Computed values

amorphous-phase GeSe<sub>2</sub>, reaction Ge-Se + HBr → Ge-Br + H-Se of one molecule with one Ge-Se bond, in the product state for one representative 2.65 Å Ge–Se bond, attacked Ge initially coordinated by 3 Se, leaving Se by 3 Ge at 97° and 105° to that bond
functional: r2SCAN+rVV10
remark: a learned potential made the glass; the attacked bond doesn't fully break
distance from the attacked Ge to the leaving Se: 3.03 Å
distance from the attacked Ge to the molecule's Br: 2.50 Å
distance from the molecule's Br to the transferred H: 4.97 Å
distance from the leaving Se to the transferred H: 1.49 Å